Calculated properties

AgZnCdTlS4 (I-4); PBEsol; average volume per atom 23.3 Å³ per atom
SrZn3 (R-3m, No. 166), (11-20) slab, 8.6 Å film; OFR2 (remark: doubtful: it includes the strain energy of another functional's geometry); specific surface energy 0.86 J/m2
Ga3AlN2P2 (P1, No. 1), neutral P monovacancy (V_P) (site 4 of 4), 32-atom cell, from the pure elements; TM (remark: doubtful: it includes the strain energy of another functional's geometry); formation energy E_f 2.28 eV
LaRh2NiGa4 (R-3m, No. 166), (10-10) slab, 3.6 Å film; r²SCAN; specific surface energy 1.42 J/m2
RbK3Te2Br8I4 (Pm, No. 6); r²SCAN; average volume per atom 38.4 Å³ per atom
LaNi4Si2 (I4/mcm, No. 140), (101) slab, 7.7 Å film; r2SCAN+rVV10; specific surface energy 1.91 J/m2
BaPb3S4 (P4/mmm, No. 123); r²SCAN; calculated energy band gap 1.24 eV
La2Pd4Ge3As (P4mm, No. 99), neutral La monovacancy (V_La) (next to 8 Ge and 8 Pd), 30-atom cell, from the pure elements; rVV10 (remark: doubtful: it includes the strain energy of another functional's geometry); formation energy E_f 3.99 eV
Ga6Al2N7P (P3m1, No. 156), As substituting for N (As_N) (site 3 of 7), 3.57% As; HSE06; DOS within ~0.4 eV of E_F 0.028 states/eV per atom
Sr3Sn2O7 (Cmcm, No. 63); HISS; calculated largest gap near E_F 5.406 eV; calculated energy gap between occupied and unoccupied states 5.406 eV
ilmenite SnTiO3, sheet, 2 layers; HISS; calculated minimum vertical band gap 2.997 eV
IrCuAl6 (P4/mmm, No. 123), neutral Al-on-Ir antisite (Al_Ir), 32-atom cell, from the pure elements; r²SCAN; formation energy E_f 1.88 eV
Cd2Sc3Ag (P4/mmm, No. 123); MACE-MPA-0 (machine-learned potential); K_0 66 GPa
Nb3Bi (Pm-3n, No. 223), neutral Bi monovacancy (V_Bi), 32-atom cell; r²SCAN; average outward displacement of the defect's nearest neighbors -0.058 angstrom; maximum displacement of a host atom from its unrelaxed position 0.062 angstrom
PtAuAg2 (P-6m2, No. 187), (11-20) slab, 5.6 Å film; r²SCAN; specific surface energy 1.31 J/m2
rutile TiO2, Pt substituting for Ti (Pt_Ti), 1 in 8; HSE06; a-axis lattice constant 4.584 angstrom; unit-cell parameter c 2.961 angstrom; average distance from the dopant site to its 6 nearest neighbors 1.992 angstrom; ΔV_atom/V_atom 0.680 %